| Crystal | Space group | Method | Remark | Result | experiment |
|---|---|---|---|---|---|
| orthorhombic CuO | Pbam | r²SCAN+U | - | largest atomic moment 0.64 μB; magnetisation 0.00 T; lead of parallel spins over the best other order -51 meV per magnetic atom | CuO (C2/c): ordered moment 0.65 μB (for Cu) |
| Li8Mn3Si4O15 | Cm | HSE06 hybrid DFT | the magnetic order is undecided | largest atomic moment 3.90 μB; magnetisation 0.18 T; lead of parallel spins over the best other order -182 meV per magnetic atom | - |
| trigonal Cr2WSe5 | P-3 | r²SCAN+rVV10 | the magnetic order is undecided | largest atomic moment 3.05 μB; magnetisation 0.42 T; size of the spin polarisation at Fermi level 70 %; lead of parallel spins over the best other order 0.0 meV per magnetic atom | - |
| monoclinic PrCu3ScTc3O12 | P2/c | r²SCAN+U+rVV10 | 4f moments left out | largest atomic moment 1.58 μB; magnetisation 0.00 T | - |
| cubic V4Ni2C | Fd-3m | r2SCAN meta-GGA | the magnetic order is undecided | largest atomic moment 0.66 μB; magnetisation 0.00 T; size of the spin polarisation at Fermi level 0.00 %; lead of parallel spins over the best other order -19 meV per magnetic atom | - |
| trigonal CuTiSe2 | P3m1 | r²SCAN+rVV10 | - | largest atomic moment 0.85 μB; magnetisation 0.15 T; size of the spin polarisation at Fermi level 100 %; lead of parallel spins over the best other order 6.6 meV per magnetic atom | - |
| monoclinic Li2Y2FeS5 | P21/m | r2SCAN meta-GGA | - | largest atomic moment 2.95 μB; magnetisation 0.00 T | - |
| orthorhombic AgNiFeTiO5 | Pmn21 | r²SCAN+U | - | largest atomic moment 3.69 μB; magnetisation 0.00 T; lead of parallel spins over the best other order -159.6 meV per magnetic atom | - |
| hexagonal ScMnC2 | P63/mmc | r2SCAN meta-GGA | - | largest atomic moment 2.51 μB; magnetisation 0.00 T; size of the spin polarisation at Fermi level 0.00 %; lead of parallel spins over the best other order -9 meV per magnetic atom | - |
| hexagonal BaSrCrRuO6 | P63mc | r2SCAN meta-GGA | - | largest atomic moment 2.05 μB; magnetisation 0.00 T; lead of parallel spins over the best other order -373.7 meV per magnetic atom | - |
| tetragonal CoGe7 | P4/mmm | r2SCAN meta-GGA | the magnetic order is undecided | largest atomic moment 0.90 μB; magnetisation 0.07 T; size of the spin polarisation at Fermi level 11 %; lead of parallel spins over the best other order 3 meV per magnetic atom | - |
| epsilon-FeSi | P213 | r2SCAN meta-GGA | the magnetic order is undecided | largest atomic moment 1.50 μB; magnetisation 0.00 T; size of the spin polarisation at Fermi level 0.00 %; lead of parallel spins over the best other order -2 meV per magnetic atom | FeSi (phase not stated): saturation moment per atom 0.1 μB (5 K, disordered alloy, per Fe atom, magnetisation measurements) |
| monoclinic Ca5VP4 | C2/m | r2SCAN meta-GGA | - | largest atomic moment 1.27 μB; magnetisation 0.00 T; size of the spin polarisation at Fermi level 0.00 %; lead of parallel spins over the best other order -42 meV per magnetic atom | - |
| monoclinic Ag2ScCl7 | C2/m | r²SCAN+rVV10 | - | largest atomic moment 0.37 μB; magnetisation 0.00 T; lead of parallel spins over the best other order -13 meV per magnetic atom | - |
| orthorhombic Mo2CoAs3 | Immm | r²SCAN+rVV10 | - | largest atomic moment 0.75 μB; magnetisation 0.00 T; size of the spin polarisation at Fermi level 0.00 %; lead of parallel spins over the best other order -13 meV per magnetic atom | - |
| ScTi3O6 | C2/m | r²SCAN+U | - | largest atomic moment 0.71 μB; magnetisation 0.10 T | - |